First-principles data

With DFT (r2SCAN), we obtain for MgZrPd6 (space group P4/mmm, tetragonal) an elastic constant (C11) of 204 GPa, an elastic constant (C12) of 138 GPa, an elastic constant (C13) of 137 GPa, an elastic constant (C33) of 196 GPa, an elastic constant (C44) of 89.8 GPa and an elastic constant (C66) of 87.4 GPa.

With r2SCAN+U, we obtain for Ba2Ni(OH)6 (space group P21/c) an elastic constant (C44) of 26.8 GPa, an elastic constant (C55) of 34.3 GPa, an elastic constant (C66) of 27.2 GPa, an elastic constant (C15) of -3.7 GPa, an elastic constant (C25) of -6.2 GPa and an elastic constant (C35) of 5.0 GPa.

With DFT (r2SCAN), we obtain for YPt4 (space group Imma) an elastic constant (C44) of 29.3 GPa, an elastic constant (C55) of 57.6 GPa and an elastic constant (C66) of 70.4 GPa.

With DFT (r2SCAN), we obtain for Ag8Te3Se (space group P1, triclinic) an elastic constant (C44) of 6.9 GPa, an elastic constant (C55) of 9.8 GPa, an elastic constant (C66) of 13.7 GPa, an elastic constant (C14) of 1.9 GPa, an elastic constant (C15) of 7.1 GPa and an elastic constant (C16) of -1.6 GPa.

Calculations on C9H9FN2O (space group P-1, triclinic) with r2SCAN+rVV10 yield an elastic constant (C44) of 16.2 GPa, an elastic constant (C55) of 5.4 GPa, an elastic constant (C66) of 9.9 GPa, an elastic constant (C14) of 3.2 GPa, an elastic constant (C15) of 0.3 GPa and an elastic constant (C16) of -2.8 GPa.

With DFT (r2SCAN), we obtain for K2S2O8 (space group P-1, triclinic) an elastic constant (C44) of 12.3 GPa, an elastic constant (C55) of 13.9 GPa, an elastic constant (C66) of 17.4 GPa, an elastic constant (C14) of -1.4 GPa, an elastic constant (C15) of -5.0 GPa and an elastic constant (C16) of -0.9 GPa.

Calculations on C6H6CdN10O2S (space group P-1, triclinic) with r2SCAN+rVV10 yield an elastic constant (C11) of 26.1 GPa, an elastic constant (C12) of 9.7 GPa, an elastic constant (C13) of 16.0 GPa, an elastic constant (C22) of 24.9 GPa, an elastic constant (C23) of 11.2 GPa and an elastic constant (C33) of 29.3 GPa.

Calculations on Ca3Ni2Al7 (space group R-3m, rhombohedral) with DFT (r2SCAN) yield an elastic constant (C11) of 136 GPa, an elastic constant (C12) of 37.2 GPa, an elastic constant (C13) of 42.0 GPa, an elastic constant (C33) of 159 GPa, an elastic constant (C44) of 56.0 GPa and an elastic constant (C14) of -3.0 GPa.

Calculations on PtAlTe4 (space group C2/m, monoclinic) with r2SCAN+rVV10 yield an elastic constant (C46) of -18.4 GPa.

With DFT (r2SCAN), we obtain for BaCuF6 (space group R-3m, rhombohedral) an elastic constant (C11) of 72.6 GPa, an elastic constant (C12) of 60.4 GPa, an elastic constant (C13) of 31.7 GPa, an elastic constant (C33) of 84.6 GPa, an elastic constant (C44) of 13.5 GPa and an elastic constant (C14) of -9.5 GPa.

Calculations on HfZrCo4B4 (space group P4/mmm, tetragonal) with DFT (r2SCAN) yield an elastic constant (C11) of 452 GPa, an elastic constant (C12) of 174 GPa, an elastic constant (C13) of 160 GPa, an elastic constant (C33) of 387 GPa, an elastic constant (C44) of 202 GPa and an elastic constant (C66) of 236 GPa.

Calculations on BaC2O4 (space group P-1) with DFT (r2SCAN) yield an elastic constant (C24) of -15.5 GPa, an elastic constant (C25) of -2.2 GPa, an elastic constant (C26) of -13.1 GPa, an elastic constant (C34) of -22.1 GPa, an elastic constant (C35) of -10.2 GPa and an elastic constant (C36) of 0.7 GPa.

With DFT (r2SCAN), we obtain for BaYPd2Ga2 (space group P-3m1, trigonal) an elastic constant (C11) of 101 GPa, an elastic constant (C12) of 64.6 GPa, an elastic constant (C13) of 50.0 GPa, an elastic constant (C33) of 71.6 GPa, an elastic constant (C44) of 10.3 GPa and an elastic constant (C14) of 0.3 GPa.

Calculations on V2AuAl (space group P4/mmm, tetragonal) with DFT (r2SCAN) yield an elastic constant (C11) of 165 GPa, an elastic constant (C12) of 160 GPa, an elastic constant (C13) of 93.8 GPa, an elastic constant (C33) of 282 GPa, an elastic constant (C44) of 111 GPa and an elastic constant (C66) of 106 GPa.

Calculations on Mn5Co (space group C2/m, monoclinic) with DFT (r2SCAN) yield an elastic constant (C11) of 171 GPa, an elastic constant (C12) of 77.8 GPa, an elastic constant (C13) of 39.9 GPa, an elastic constant (C22) of 146 GPa, an elastic constant (C23) of 70.7 GPa and an elastic constant (C33) of 168 GPa.

With DFT (r2SCAN), we obtain for MgIr2Sn2 (space group Pmmn, orthorhombic) an elastic constant (C44) of 61.6 GPa, an elastic constant (C55) of 75.2 GPa and an elastic constant (C66) of 60.2 GPa.